DFT results

## CoPt3Ni2 (C2/m), -1.5% biaxial strain in the (001) plane
SevenNet-l3i5 (machine-learned potential) results
mean atomic volume: 13.4 Å^3/atom

## antiperovskite Na3OI
SevenNet-0 (machine-learned potential) results
mean atomic volume: 21.2 Å^3/atom

## Al4P3As (P-4m2), +0.75% biaxial strain in the (001) plane
PET-OMat-S+D3(BJ) (machine-learned potential) results
mean atomic volume: 21.0 Å^3/atom

## Cr3GaO (Pm-3m, no. 221), at a pressure of 15 GPa
PBE results
mean atomic volume: 10.6 Å^3/atom

## Ge2InSb3Te4Se4 (Cm, no. 8)
PET-OMAD-S (machine-learned potential) results
mean atomic volume: 28.0 Å^3/atom

## B20 PtAl (P213, no. 198), at a pressure of 2 GPa
r2SCAN results
mean atomic volume: 14.4 Å^3/atom

## Gd2Ni3Si5 (Ibam, no. 72)
PBE+U results
mean atomic volume: 15.3 Å^3/atom

## ordered GeS0.25Se0.75 (Pm, no. 6), at a pressure of 6 GPa
rev-vdW-DF2 results
mean atomic volume: 20.0 Å^3/atom